When Fe$_{7}$O$_{4}$(PO$_{4}$)$_{4}$ [P$\bar{1}$, no. 2] is calculated with r2SCAN+U, the thermal-conductivity-weighted median phonon mean free path Λ$_{50}$ at 300 K (Boltzmann transport, r2SCAN with Hubbard U) is 14.6 nm and the relative weight of four-phonon processes in the scattering of heat-conducting phonons at 300 K (r2SCAN+U Boltzmann transport) is 16.0 %. We ran r2SCAN+U on Li$_{4}$Mn$_{3}$O$_{8}$ [R$\bar{3}$m, no. 166] (remark: without scattering by spins) and found that its a-axis lattice thermal conductivity κ$_{lat}$ at 300 K (r2SCAN+U, phonon BTE) is 16.74 W/(m·K), its b-axis lattice thermal conductivity κ$_{l}$ at T = 300 K from Boltzmann transport theory at the r²SCAN+U level is 16.74 W/(m·K), its c-axis lattice thermal conductivity at 300 K from the Boltzmann transport equation with r2SCAN+U is 5.66 W/(m·K), its lattice thermal conductivity along the most conductive direction at 300 K (BTE, r2SCAN+U) is 16.74 W/(m·K) and its directionally averaged isotopically pure lattice thermal conductivity κ$_{lat}$ at 300 K from the Boltzmann transport equation with r²SCAN+U is 13.11 W/(m·K). When ZnAlSbTe [R3m, no. 160] is calculated with a model fitted to full electron-phonon transport (PBEsol, on bands fitted to HSE06's, with spin-orbit coupling) (remark: not converged), the peak directionally averaged thermoelectric power factor for electrons, predicted by a model fit to full matrix elements is 11 μW/(cm K²). We ran DFT-PBEsol on the (1 5 1) face of Ta$_{5}$V [Cmmm, no. 65] and found that its vacuum work function is 4.37 eV. When Heusler Ru$_{2}$VGa is calculated with DFT-r2SCAN, the net spin moment is 0.00 μB/atom. We ran DFT-r2SCAN on MoCoB$_{2}$ [Pnma, no. 62] and found that its bulk elastic modulus is 310 GPa. When Ca$_{2}$HfO$_{4}$ [Pbam, no. 55] is calculated with DD-r2SCANH with spin-orbit coupling, the calculated band gap E$_{g}$ is 6.69 eV. We ran HSE06, on the structure from r2SCAN+U on Na$_{2}$Cu$_{5}$Si$_{4}$O$_{14}$ [P$\bar{1}$, no. 2] and found that its high-frequency relative permittivity is 3.03. When MgHgTe$_{2}$ [R3m, no. 160] is calculated with strained cells' stresses (r2SCAN+rVV10), the longitudinal elastic modulus (AMSET input) is 58 GPa. We ran Meep, on r2SCAN+rVV10 on TiSe$_{2}$ [Fd$\bar{3}$m, no. 227] and found that its extinction ratio of the wire grid at 365 nm is 28.0 dB and its wire-grid polarizer transmittance at 365 nm is 66 %. We ran DFT-r2SCAN on Sr2Ag2NiO2Se2 [I4/mmm] and found that its V/N is 18.1 Å³ per atom. We ran DFT-r2SCAN on SrCu$_{5}$P$_{2}$ [R$\bar{3}$m, no. 166] and found that its shear modulus of elasticity is 19 GPa and its E is 54 GPa. When PbLu2Te4 [P2/m] is calculated with DFT-HSE06, the calculated E$_{g}$^dir is 1.81 eV. When La4AuTe3 [Pm-3m] is calculated with DFT-r2SCAN (remark: the magnetic order is undecided), the maximum local moment m$_{max}$ is 0.14 μB, the saturation magnetization is 0.06 T, the spin polarization ratio at the Fermi energy (absolute value) is 42 % and the energy advantage of parallel spin alignment over the best alternative arrangement is 3 meV per magnetic atom. We ran HSE06, with r2SCAN's spin-orbit correction on stannite Cu$_{2}$ZnSiTe$_{4}$ and found that its calculated photodiode band gap is 0.86 eV. When Ni$_{2}$Co(PO$_{4}$)$_{2}$ [P2$_{1}$, no. 4] is calculated with derived from displacements and Berry phases for the dielectric response (r2SCAN+U), the mean polar phonon frequency is 306 cm-1.